Computed values

With HSE06@PBE, we obtain for Cd2SSe (Cm) a computed Eg^dir of 1.585 eV.

With DFT-PBEsol, we obtain for Al1 In2 P3 (P-3m1) a mass density of 5.131 g/cc, a mean distance to the closest neighbouring atom of 2.626 Å, an a-axis length of 3.764 Å, a lattice constant c of 9.218 Å and an average nearest-neighbor distance at the 6-coordinate P site of 2.664 Å.

Calculations on Cu with DFT-PBE yield an electronic DOS in a window of about ±0.2 eV centered on the Fermi energy of 0.309 states/eV per atom and a Fermi velocity averaged over the Fermi surface of 10.76 10⁵ m/s.

Calculations on Ge2 N8 Si3 Sn1 (C2) with mBJ yield a computed band gap of 3.46 eV.

Calculations on As1 Ga1 In1 Sb1 (Pmm2) with DFT-PBE yield an average volume per atom of 29.9 Å³/atom.

With PET-OMAD-S (machine-learned potential), we obtain for NbRu2Al (P4/mmm) (+2.25% shear strain between [110] and [001]) a total energy per atom referenced to zero strain of 2.395 meV atom⁻¹ and a σ_shear of 2.374 GPa.

With DFT-PBE, we obtain for Al1 In1 O6 Sc2 (R3) (-2% biaxial strain in the (0001) plane) a computed band gap of 3.61 eV.

With MACE-MPA-0 (machine-learned potential), we obtain for Al6 Ir5 Rh1 (P4/mmm) a heat of formation of -0.98 eV atom⁻¹.

Calculations on Ni1 Si1 V1 (P-62m) (on the lattice of VRuSi) with vdW-DF-C09 yield an electronic DOS in a window of about ±0.2 eV centered on the Fermi energy of 1.091 states/eV per atom, a spin polarization near the Fermi level of 28.19 % and a largest single-site spin moment (m_max) of 0.694 μB.

With PET-OMat-S (machine-learned potential), we obtain for Co3 Mn3 Pt2 (P-4m2) (+0.5% uniaxial strain along [001]) a total energy per atom referenced to zero strain of 0.175 meV atom⁻¹ and a uniaxial tensile stress (negative in compression) of 0.906 GPa.

Calculations on Co4 Ge1 Ni4 Si3 (Pm) (+2% uniaxial strain along [010], other dimensions held) with DFT-PBE yield a mean distance to the closest neighbouring atom of 2.335 Å, a shortest Si–X distance (X in the first shell) of 2.265 Å and a longest center-to-vertex distance in the Si coordination polyhedron of 2.756 Å.

Calculations on Na1 Ni1 O2 (Cmcm) (no spin) with DFT-PBEsol yield an a-axis length of 2.820 Å, a lattice constant c of 10.37 Å, a mass density of 4.776 g/cc and a mean distance to the closest neighbouring atom of 1.999 Å. Experimentally, Na1 Ni1 O2 (monoclinic low-temperature form, C2/m) has a density of 4.72 g/cm³.

Calculations on C2 Ta1 Ti1 (R3m) with revPBE yield an electronic DOS in a window of about ±0.2 eV centered on the Fermi energy of 0.356 states/eV per atom and a Fermi velocity averaged over the Fermi surface of 4.847 10⁵ m/s.

Calculations on paraelectric hexagonal YMnO3 (P63/mmc) (+2% biaxial strain in the (10-10) plane, other dimensions held) with DFT-PBE yield a shortest Mn–X distance (X in the first shell) of 1.916 Å.

Calculations on CdAg (Pm-3m) with DFT (r2SCAN) (remark: without LO-TO splitting) yield an ω_max(Γ) of 129 cm^-1.

Calculations on BaMgOS (Cmcm) with DFT (r2SCAN) (remark: without LO-TO splitting) yield an ω_max(Γ) of 671 cm^-1.

Calculations on K6 Te4 Zn1 (P63mc) with DFT-PBE yield a me* of 0.27 mₑ.

Calculations on Mo1 Re3 S4 Te4 (R3m) (+3% biaxial strain in the (0001) plane) with DFT-PBE yield an a-axis length of 7.386 Å, a lattice constant c of 17.50 Å, a mass density of 7.794 g/cc, a mean distance to the closest neighbouring atom of 2.523 Å, a shortest S–X distance (X in the first shell) of 2.350 Å and a longest center-to-vertex distance in the S coordination polyhedron of 2.361 Å.

With PET-OMat-S (machine-learned potential), we obtain for C2 Nb1 Ta1 (Cm) (+1% uniaxial strain along [001]) an average volume per atom of 11.4 Å³/atom.

Calculations on N3 W2 Zr1 (I4/mmm) with DFT-PBE yield a heat of formation of -0.39 eV atom⁻¹.

Calculations on Cd2 Mo1 O8 W1 (P2) (+1.2% uniaxial strain along [001]) with DFT-PBEsol yield an a-axis length of 5.003 Å, a lattice constant b of 5.859 Å, a lattice constant c of 5.104 Å, a mass density of 7.024 g/cc, a mean distance to the closest neighbouring atom of 1.898 Å and a shortest Mo–X distance (X in the first shell) of 1.771 Å.

With DFT-PBE, we obtain for As1 Nb1 Se8 Tl6 (P-43m) (-1% biaxial strain in the (001) plane) a me* of 0.38 mₑ.

With DFT-PBEsol, we obtain for Hf3 N5 Zr2 (I4/mmm) an electronic DOS in a window of about ±0.2 eV centered on the Fermi energy of 0.313 states/eV per atom.

Calculations on Ga1 In10 Sn1 (C2) (+2.4% biaxial strain in the (001) plane) with MACE-MPA-0 (machine-learned potential) yield an average volume per atom of 26.7 Å³/atom.